[r²SCAN] F2K2O5P2 in #15: electronic contribution to the dielectric constant = 2.10, ε_ion = 2.36, RI = 1.45, birefringence Δn = 0.035, electronic zero-frequency reflectivity R(0) = 0.034, electronic dipole polarizability = 11.0 Å³ per formula unit
[r²SCAN] BeGeN2 in #33: electronic contribution to the dielectric constant = 4.93, ε_ion = 4.22, RI = 2.22, birefringence Δn = 0.051, electronic zero-frequency reflectivity R(0) = 0.143, electronic dipole polarizability = 4.97 Å³ per formula unit
[r²SCAN] KZnBr3·2H2O in P21/c: electronic contribution to the dielectric constant = 2.71, ε_ion = 3.98, RI = 1.65, birefringence Δn = 0.053, electronic zero-frequency reflectivity R(0) = 0.059, electronic dipole polarizability = 17.7 Å³ per formula unit
[HSE] DyBi2O4I in P4/mmm: electronic contribution to the dielectric constant = 5.68, RI = 2.38, birefringence Δn = 0.180, electronic zero-frequency reflectivity R(0) = 0.167, electronic dipole polarizability = 21.5 Å³ per formula unit
[HSE] SiTe in C2: electronic contribution to the dielectric constant = 8.92, RI = 2.99, birefringence Δn = 0.505, electronic zero-frequency reflectivity R(0) = 0.248, electronic dipole polarizability = 10.7 Å³ per formula unit
[r²SCAN] Ag2Pd(SO4)2 in P-1: electronic contribution to the dielectric constant = 3.62, ε_ion = 3.06, RI = 1.90, birefringence Δn = 0.370, electronic zero-frequency reflectivity R(0) = 0.097, electronic dipole polarizability = 20.6 Å³ per formula unit
[HSE] Y3VO6 in R-3: electronic contribution to the dielectric constant = 3.81, RI = 1.95, birefringence Δn = 0.033, electronic zero-frequency reflectivity R(0) = 0.104, electronic dipole polarizability = 15.7 Å³ per formula unit
[HSE] Ba(BF4)(PF6) in P-62m: electronic contribution to the dielectric constant = 1.82, RI = 1.35, birefringence Δn = 0.003, electronic zero-frequency reflectivity R(0) = 0.022, electronic dipole polarizability = 9.89 Å³ per formula unit
[HSE] trigonal F6Li2Zr: electronic contribution to the dielectric constant = 2.20, RI = 1.48, birefringence Δn = 0.009, electronic zero-frequency reflectivity R(0) = 0.038, electronic dipole polarizability = 6.71 Å³ per formula unit
[HSE] K3VO4 in I-42m: electronic contribution to the dielectric constant = 2.41, RI = 1.55, birefringence Δn = 0.002, electronic zero-frequency reflectivity R(0) = 0.047, electronic dipole polarizability = 12.3 Å³ per formula unit
[r²SCAN] CsF6NaTi in #57: electronic contribution to the dielectric constant = 2.18, ε_ion = 5.72, RI = 1.48, birefringence Δn = 0.009, electronic zero-frequency reflectivity R(0) = 0.037, electronic dipole polarizability = 10.1 Å³ per formula unit
[HSE] Fe(H2PO4)2·2H2O in P21/c: electronic contribution to the dielectric constant = 2.45, RI = 1.56, birefringence Δn = 0.070, electronic zero-frequency reflectivity R(0) = 0.048, electronic dipole polarizability = 14.6 Å³ per formula unit
[HSE] BiPS4 in #73: electronic contribution to the dielectric constant = 7.09, RI = 2.66, birefringence Δn = 0.032, electronic zero-frequency reflectivity R(0) = 0.206, electronic dipole polarizability = 22.9 Å³ per formula unit
[r²SCAN] Lu2O6W in #13: electronic contribution to the dielectric constant = 4.67, ε_ion = 16.0, RI = 2.16, birefringence Δn = 0.106, electronic zero-frequency reflectivity R(0) = 0.135, electronic dipole polarizability = 14.1 Å³ per formula unit
[HSE] AgBa2O6W in #12: electronic contribution to the dielectric constant = 5.95, RI = 2.44, birefringence Δn = 0.579, electronic zero-frequency reflectivity R(0) = 0.175, electronic dipole polarizability = 21.7 Å³ per formula unit
[HSE] Ba3MnO9Sn2 in #164: electronic contribution to the dielectric constant = 5.07, RI = 2.25, birefringence Δn = 0.019, electronic zero-frequency reflectivity R(0) = 0.148, electronic dipole polarizability = 27.5 Å³ per formula unit
[r2SCAN+rVV10 and PBEsol+U] Cs2MnSnTe4 in Fddd: electronic contribution to the dielectric constant = 6.75, ε_ion = 3.12, RI = 2.60, birefringence Δn = 0.390, electronic zero-frequency reflectivity R(0) = 0.197, electronic dipole polarizability = 51.5 Å³ per formula unit
[HSE] H4K2Zn in #62: electronic contribution to the dielectric constant = 2.85, RI = 1.69, birefringence Δn = 0.006, electronic zero-frequency reflectivity R(0) = 0.066, electronic dipole polarizability = 10.3 Å³ per formula unit
[HSE] LaMnN2 in Pmmn: electronic contribution to the dielectric constant = 9.65, RI = 3.11, birefringence Δn = 0.164, electronic zero-frequency reflectivity R(0) = 0.263, electronic dipole polarizability = 9.52 Å³ per formula unit
[r²SCAN] Ag2BaF2Se2Sr in #99: electronic contribution to the dielectric constant = 5.11, ε_ion = 9.49, RI = 2.26, birefringence Δn = 0.269, electronic zero-frequency reflectivity R(0) = 0.149, electronic dipole polarizability = 23.5 Å³ per formula unit
[r²SCAN] O4PbU in #57: electronic contribution to the dielectric constant = 5.51, ε_ion = 28.9, RI = 2.35, birefringence Δn = 0.063, electronic zero-frequency reflectivity R(0) = 0.162, electronic dipole polarizability = 13.2 Å³ per formula unit
[r2SCAN and HSE06] NH4GdP4O12 in C2/c: electronic contribution to the dielectric constant = 2.58, ε_ion = 3.97, RI = 1.61, birefringence Δn = 0.006, electronic zero-frequency reflectivity R(0) = 0.054, electronic dipole polarizability = 19.9 Å³ per formula unit
[HSE] LaO8Sb2Y in #82: electronic contribution to the dielectric constant = 3.85, RI = 1.96, birefringence Δn = 0.029, electronic zero-frequency reflectivity R(0) = 0.106, electronic dipole polarizability = 18.8 Å³ per formula unit
[r2SCAN+U and PBEsol+U] Fe2MoO12Sr4W in #2: electronic contribution to the dielectric constant = 8.12, ε_ion = 28.2, RI = 2.85, birefringence Δn = 0.402, electronic zero-frequency reflectivity R(0) = 0.231, electronic dipole polarizability = 41.8 Å³ per formula unit